[Ti(H₃SiO₄)(H₂O)₅]²⁺ dissolved in water, octahedral, doublet, ligand bound by 1 O, protonated at O ×3; ligand, in any protonation state: silicate / B3LYP-D4/C-PCM with no outer waters / r(Ti–O_lig): 1.848 Å / shortest Ti–OH2 bond length: 2.091 Å / largest Ti–O_w bond distance: 2.161 Å